Calculated properties

a bilayer of WSSe (Se-W-S from the bottom) on MoSe2 in AbA CbC stacking, sites lettered from the bottom, anions in capitals, strained to a common lattice | HSE06-D3(BJ) on r²SCAN+rVV10 geometries (remark: not checked against measurements) | electrostatic potential of the top vacuum region relative to the bottom one -705.1 mV
amorphous InGaZnO4 with a low mass density of 5.24 g cm⁻³, O atom (neighbours Zn at 1.97 Å (which has 4 O), Zn at 1.98 Å (4 O), In at 2.16 Å (6 O), In at 2.18 Å (5 O); 3.59 Å from the defect) at an O vacancy (charge +1; the missing O was bonded to 2 In and 1 Zn; nearest metals In at 2.0 Å, In at 2.0 Å, Zn at 2.2 Å, Zn at 3.1 Å and Ga at 3.1 Å) | HSE06 on r²SCAN geometries (remark: a learned potential made the glass; this form is never the stable one in HSE06) | spin-up minus spin-down s-electron count in the atomic PAW sphere 0.006 electrons | atomic p spin population (PAW sphere) 0.039 electrons